DFT results

CoNiVSi3 [I212121]; MVS (remark: doubtful: the gap is so narrow that the bands may be inverted); electron effective mass 0.48 electron masses
potassium nitride (KN3) [#166]; r2SCAN; electron effective mass 1.05 electron masses
gallium aluminum arsenide (GaAl2As3) [#20]; LDA; electron effective mass 0.08 electron masses
Cd3Zn2S4Se [R3m]; BEEF-vdW; electron effective mass 0.12 electron masses